Simulation summary

Crystal & Case & Theory & Remark & Result \\
\hline
gaseous FeF2(CO)2 & name: dicarbonyldifluoroiron & G0W0@ωB97X-D3(BJ)//ωB97X-D3(BJ) & not checked against measurements & binding energy of occupied level 7 counted down from the HOMO, degenerate levels counted once 13.2 eV; binding energy of occupied level 8 counted down from the HOMO, degenerate levels counted once 13.6 eV; binding energy of occupied level 9 counted down from the HOMO, degenerate levels counted once 13.7 eV; binding energy of occupied level 10 counted down from the HOMO, degenerate levels counted once 14.4 eV; binding energy of occupied level 11 counted down from the HOMO, degenerate levels counted once 14.8 eV; binding energy of occupied level 12 counted down from the HOMO, degenerate levels counted once 15.8 eV \\
transition state for conversion of Ti(CH$_{3}$)Cl$_{3}$ and HI into TiCl$_{3}$I and CH$_{4}$ by homogeneous vapor-phase protonolysis & on the singlet surface & ωB97X-D3(BJ) & - & length of the breaking Ti–C bond 2.14 angstrom; breaking-bond Ti-C MBO 0.95; length of the breaking H–I bond 1.72 angstrom; breaking-bond H-I MBO 0.66; length of the developing titanium–iodine bond 3.03 angstrom; forming-bond Ti-I Mayer BO 0.46 \\
Sc_Mo in the first atomic plane of stepped Mo(321) & - & rev-vdW-DF2 & - & signed vertical distance of Sc above the clean slab's top atoms 0.37 angstrom; shift of Sc from its lattice site 0.38 angstrom; shortest d(Sc–Mo) 2.81 angstrom; Bader charge of the scandium atom 1.08 e; largest atomic displacement in the host lattice 0.10 angstrom \\
Si0.5Ge0.5(100)-(2×1), with one F on each dimer atom & etch step (*Ge)(*GeF)(*Si)SiF + F(g) → (*GeF)(*Si)SiF2 + *Ge• (F• breaking the Si-Ge back bond, from the Si side), at a site where one Si atom starts bonded to F at 1.59, Si at 2.36, Ge at 2.39, Ge at 2.47 Å, 1.22 nm² cell & HSE06-D3(BJ)//r2SCAN+rVV10 & not checked against measurements; its electronic state is in doubt; one random arrangement of the alloy & reaction energy referenced to the separated reactants -3.56 eV \\
amorphous InGaZnO_x (In/Ga/Zn molar ratio 1/3/6) & O atom (bonded to 2 Ga and 1 Zn; 3.66 Å from the defect) at an O vacancy (charge 0; the missing O was bonded to 1 Ga and 3 Zn; nearest metals Ga at 1.4 Å, Zn at 1.7 Å, Zn at 1.8 Å, Zn at 2.5 Å and Zn at 3.5 Å) & LAK on r2SCAN geometries & such values missed their lab check; a learned potential made the glass & ¹⁷O quadrupolar coupling constant C_Q 5.52 MHz \\
gas-phase reaction CoCp2 + Si(OCH3)(OSiH3)3 → Co(CH3O)Cp + Si(OSiH3)3(cyclo[CHCHCHCHCH]) & second reactant: a molecular model of a methoxy group; surface modeled: silica & ωB97M-V//ωB97X-D3(BJ) & another of the model's groups binds in the highest saddle, which may lie too low & tunneling correction κ (Eckart) for the highest-energy TS, quartet path, 100 °C 1; tunneling correction κ (Eckart) for the highest-energy TS, quartet path, 200 °C 1; tunneling correction κ (Eckart) for the highest-energy TS, quartet path, 300 °C 1; tunneling correction κ (Eckart) for the highest-energy TS, quartet path, 400 °C 1 \\
hexagonal La$_{2}$O$_{3}$ & N-N pair (N$_{\mathrm{O}}$–N$_{\mathrm{O}}$), charge +3, spin 1/2, on the O site with 4 La at a mean 2.39 Å and the O site with 4 La at a mean 2.39 Å, about Ci symmetry, nucleus: O with 4 La at 2.38 to 2.46 Å, 2.87 Å from the atom with the most spin, mean of 2 alike & r2SCAN on HSE06 geometries & - & ¹⁷O C$_{Q}$ -0.56 MHz; local spin population from Voronoi analysis 0.014 electrons \\
wet-etch step in which HF and H$_{3}$O⁺ in water jointly break the Si-N bond of the SiBN cluster model SiF$_{3}$-NHBH$_{2}$ & reactants plus 3 explicit H2O, preformed etchant complex conc. 1 M, associative mechanism & PBE0-D3(BJ)/SMD//B3LYP-D4 & this method missed its lab check; in ωB97M-V/SMD it lies below a neighboring minimum, so is no barrier from that side & Gibbs free energy of TS3 (Si-N bond cleavage) relative to the separated reactants at 25 °C 19.7 kJ/mol \\